DFT results

Crystal  Space group  Theory  Remark  Energy relative to the composition-weighted average of LaP and LaSb in their Fm-3m forms [meV/atom]
ordered LaSb0.75P0.25  Pm-3m  WC  doubtful: it includes the strain energy of another functional's geometry  63.80